First-principles data

| formula | symmetry | functional | remark | alloy formation enthalpy from the I-4m2 parent compounds TiCoPtAl and TiRuPtAl [meV atom⁻¹] |
|---|---|---|---|---|
| Al2Pt2RuCoTi2 | No. 21 | rSCAN | doubtful: it includes the strain energy of another functional's geometry | -24.06 |